{"compound": "V_As–2H complex near the Al2O3/Ga-terminated GaAs(001) interface", "system": "1.7 Å beneath interface 1 in GaAs, upper cation-terminated (001) GaAs–Al2O3 interface", "method": "HSE06", "remark": "one site in one model; one charge is only metastable; this method missed its lab check", "ε(-2/-3) − E_VBM, GaAs [eV]": 1.46}